Q: What does r²SCAN shifted to the HSE06 gap give for Ba2SrSeO6 (Fm-3m)?
A: The n_∞ is 1.91, the ε_inf is 3.63, the real refractive index (589 nm) is 1.93, the Abbe value is 48, the direct absorption onset at α = 1 μm⁻¹ is 5.37 eV and the computed onset energy in excess of the band gap E_g is 0.80 eV.

Task: estimate the DFT-r2SCAN result for BaAg2Sn2 (C2/m).
Answer: Ba 5d partial density of states at the Fermi level per eV per Ba atom 0.38, Ag 4d partial density of states at the Fermi level per eV per Ag atom 0.064, Sn 5s partial density of states at the Fermi level per eV per Sn atom 0.041 and Sn 5p partial density of states at the Fermi level per eV per Sn atom 0.51